Calculated properties

Task: estimate the rev-vdW-DF2 result for the titanium molybdenum sulfide TiMoS4 [#187] (+1% biaxial strain in the (0001) plane).
Answer: volume 18.6 Å³/atom

Task: estimate the MACE-MPA-0+D3(BJ) (machine-learned potential) result for AlAgSeSO8 [#12] (C2/m order with 0% unlike pairs) (remark: doubtful: it relaxed to a cell whose proportions differ from the given one's by over 8%).
Answer: volume 12.9 Å³/atom

Q: What does BEEF-vdW give for A15 AlV3?
A: The volume is 13.9 Å³/atom.

Q: What does r2SCAN give for the tantalum vanadium silicide Ta5VSi4 [#83]?
A: The volume is 15.3 Å³/atom.